We ran r²SCAN on Ag migration by the vacancy mechanism in CuAl2 (space group I4/mcm) (on Al's site, paired with a vacancy of Al) (remark: not checked against measurements; activation energies built on it missed their lab check) and found that its migration barrier within the (110) plane is 0.84 eV, its upper limit on the migration energy for diffusion in all three dimensions is 1.24 eV and its maximum saddle-point energy of the dopant-moving jumps, with the lowest dopant–vacancy pair as zero is 0.84 eV.
We ran r²SCAN on N migration by the vacancy mechanism in diamond cubic Si (space group Fd-3m) (path: the lowest for long-range travel, on Si's site, paired with a vacancy of Si, charge -1) and found that its migration barrier is 2.82 eV.
We ran optB86b-vdW on r²SCAN geometries on Niᵢ diffusion in tantalum hemicarbide (space group P3̄m1) (remark: not checked against measurements) and found that its migration barrier within the (001) plane is 2.68 eV, its upper limit on the migration energy for diffusion in all three dimensions is 4.00 eV and its transition-state solution energy of Ni, highest saddle, vs. elemental bulk Ni is 6.11 eV.
We ran RPBE on the Si vacancy on Si-terminated FeB-type TiSi(110) (top atoms shifted to the lowest form found in the cut's own cell) (remark: the same calculation in r2SCAN missed its lab check on pure metals' adatoms; uses lower magnetic states in which it wasn't relaxed; this form of the face wouldn't be stable in equilibrium) and found that its migration barrier parallel to [001] is 1.14 eV and its migration energy barrier transverse to [001] is 2.08 eV.
We ran GGA-PBEsol on the Sc adatom on Al/Sc-terminated C15 Al2Sc(110) (most stable termination, unreconstructed) (remark: the same calculation in r2SCAN missed its lab check on pure metals' adatoms; its lowest form is Sc on Al's site plus Al adatom; no saddle was resolved above the path's highest minimum; the saddle point is unconfirmed; uses lower magnetic states in which it wasn't relaxed; this ideal face wouldn't be stable in equilibrium) and found that its migration barrier parallel to [1̄10] is 1.78 eV, its Q∥ (E_f + Em) for diffusion parallel to [1̄10], stoichiometric crystal at 300 °C is 2.47 eV and its ETS − E(lowest metastable state) on the migration path along [1̄10] is 1.40 eV.
When Ni vacancy diffusion along the Σ3(112)[11̄0] symmetric tilt grain boundary in CsCl-type NiAl is calculated with RPBE (remark: not checked against measurements; may depend on the cell's width), the Em along [11̄0] is 1.62 eV, the Em along [111̄] is 1.97 eV, the excess migration barrier over bulk for the easiest direction is -0.76 eV and the migration barrier in the easiest direction minus the bulk's, plus the segregation energy is -0.77 eV.
When Coᵢ diffusion in vanadium aluminum carbide (space group P6₃/mmc) is calculated with r²SCAN (remark: not checked against measurements), the migration barrier within the (001) plane is 0.42 eV, the upper limit on the migration energy for diffusion in all three dimensions is 5.10 eV and the transition-state solution energy of Co, highest saddle, vs. elemental bulk Co is 2.75 eV.
When W migration by the vacancy mechanism in CoSi2 (space group Fm-3m) (on Co's site, paired with a vacancy of Co) is calculated with PBEsol on r²SCAN geometries (remark: not checked against measurements; an upper bound; a lower path may be missing; activation energies built on it missed their lab check), the 3D migration barrier is 2.44 eV and the maximum saddle-point energy of the dopant-moving jumps, with the lowest dopant–vacancy pair as zero is 1.37 eV.